Simulation summary

With r2SCAN+rVV10, we obtain for the reaction O-H* + O-Zr(NEt2)3* → (O)2Zr(NEt2)2* + HNEt2 (later ligand exchange; following O-H* + Zr(NEt2)4 → O-Zr(NEt2)3* + HNEt2; the grafted Zr is bonded to one O of the surface) on SiO2 (amorphous, OH coverage 4.1 nm⁻²) (periodic cell with a 1.45 nm² cross section) (remark: may be largely strain; one patch of a glass that a learned potential made) an energy of the slab's highest occupied state with respect to vacuum after reaction and desorption of any gaseous byproduct of -5.35 eV, a vacuum-aligned lowest empty level of the slab after reaction and purge of any gaseous product of -1.44 eV and a difference in surface-normal dipole per cell, reacted surface without any gaseous product minus the step's starting surface (positive towards the vacuum) of 0.00 e Å.